DFT results

rev-vdW-DF2 predicts that BF adsorbed on Rh(211) has a shortest bond from adsorbate B to surface Rh of 2.19 Å and a B-F bond length within the adsorbate of 1.34 Å.
rev-vdW-DF2 predicts that B2 on Si-terminated MnP-type RhSi(011), axes b < a < c has a shortest bond from adsorbate B to surface Rh of 2.03 Å, a shortest bond from adsorbate B to surface Si of 2.13 Å and a B-B bond length within the adsorbate of 1.64 Å.